Simulation summary

Calculations on the barium lanthanum gallium sulfide Ba2LaGaS5 [No. 57] with r2SCAN meta-GGA yield an E_f of -2.08 eV/atom.
Calculations on GaHfN2 [P2/m] with r2SCAN meta-GGA yield an E_f of -1.24 eV/atom.
With r2SCAN+U, we obtain for the barium lanthanum vanadium oxide BaLaV2O6 [No. 3] an E_f of -3.09 eV/atom.
Calculations on the bismuth cobalt manganese oxide BiCoMn2O6 [No. 164] with r2SCAN+U+rVV10 yield an E_f of -1.45 eV/atom.
Calculations on cobalt diphosphide (CoP2) [No. 205] with r2SCAN meta-GGA yield an E_f of -0.27 eV/atom.
Calculations on ZrNbWN5 [P21/c] with r2SCAN meta-GGA yield an E_f of -1.07 eV/atom.
With r2SCAN meta-GGA, we obtain for LaVAl2 intermetallic [No. 2] an E_f of -0.35 eV/atom.
With r2SCAN+rVV10, we obtain for the nickel zirconium sulfide Ni2ZrS4 [No. 156] an E_f of -1.02 eV/atom.
Calculations on SrBr2F8 [No. 82] with r2SCAN+rVV10 yield an E_f of -1.89 eV/atom.
With r2SCAN+U, we obtain for the calcium cobalt iron oxide Ca3Co3Fe2O12 [No. 230] an E_f of -1.82 eV/atom.
Calculations on the lithium silver fluoride LiAgF4 [No. 12] with r2SCAN meta-GGA yield an E_f of -1.89 eV/atom.
When SiO2 (P41212) is measured, the formation enthalpy is -909.5 kJ/mol (α-cristobalite, 298 K). Calculations on α-cristobalite silicon(IV) oxide [No. 92] with r2SCAN meta-GGA yield an E_f of -3.01 eV/atom.
Calculations on the gallium niobium oxide GaNbO3 [No. 2] with r2SCAN meta-GGA yield an E_f of -2.19 eV/atom.
With r2SCAN+rVV10, we obtain for the mercury telluride Hg2Te [No. 156] an E_f of -0.05 eV/atom.
Calculations on the magnesium titanium telluride MgTiTe [No. 156] with r2SCAN+rVV10 yield an E_f of -0.58 eV/atom.
Calculations on the copper zinc vanadium oxide CuZnV2O6 [No. 5] with r2SCAN+U yield an E_f of -1.97 eV/atom.